| formula | space group | system | method | remark | result |
|---|---|---|---|---|---|
| Hf2TiIrO8 | C2/m | -1.5% biaxial strain in the (001) plane | DFT (r2SCAN) | - | a 9.262 angstrom; lattice parameter b 6.202 angstrom; unit-cell edge length c 4.796 angstrom; calculated density 8.741 g/cc; mean nearest-neighbor separation 1.984 angstrom; minimum first-shell coordination distance d_min of Ir 1.970 angstrom |
| Br₃ClGeTl₂ | Immm | - | DFT (PBEsol) | - | m_h* (harmonic average over directions) 0.118 m₀; median energy of optical transitions 4.487 eV |
| C₃H₁₂AlN | R3m | - | r2SCAN+D3(BJ) | doubtful: two programs disagree under rVV10 | average volume per atom 9.2 Å³/atom |
| CrInTe4 | P2/m | -1.5% uniaxial strain along [010] | DFT (PBEsol) | - | a 5.778 angstrom; lattice parameter b 3.806 angstrom; unit-cell edge length c 7.476 angstrom; calculated density 6.913 g/cc; mean nearest-neighbor separation 2.697 angstrom; minimum first-shell coordination distance d_min of Te 2.623 angstrom |
| indium fluoride In₂F₃ | C2/m | +1.5% equibiaxial strain in (001), other strain components zero | HSE06+BSE | - | lowest direct exciton binding energy 0.574 eV; spectral position of the lowest-energy bright exciton 2.417 eV |
| C₂₆H₁₂Se₈ | P1̄ | - | HSE06+D3(BJ) | - | average volume per atom 13.4 Å³/atom |
| CeRhIn intermetallic | P6̄2m | -0.75% equibiaxial strain in (0001) | DFT (PBEsol) | - | theoretical VBM–CBM gap 0.00 eV |
| FeCo₃ intermetallic | I4/mmm | - | DFT (r2SCAN) | - | magnetization M 2.03 μB/atom |
| TeF6 | Im-3m | at 6 GPa | MN15-L | - | CBM effective mass 0.62 m₀ |
| barium zinc tungstate | Fm3̄m | - | DFT (PBEsol) | - | theoretical VBM–CBM gap 2.94 eV |
| ε-bismuth sesquioxide | - | -3.6% equibiaxial strain in (001) | DFT (r2SCAN) | - | m_h* (harmonic average over directions) 0.713 m₀; strain energy E_s 16.54 meV per atom; mean in-plane normal stress in the tension-positive convention -3.955 GPa |
| NaAuTe2 | C2/m | -1% biaxial strain in the (001) plane | PET-OMat-S (machine-learned potential) | - | average volume per atom 32.6 Å³/atom |